At the r²SCAN level, Ar solute at the bcc Mo Σ5 (001) twist grain boundary (Mo substitutional site, 1.6 Å off the boundary plane, 1 solute/0.99 nm²) (remark: this method missed its lab check) shows a segregation energy from a substitutional site in bulk Mo (negative if bound) of -1.91 eV.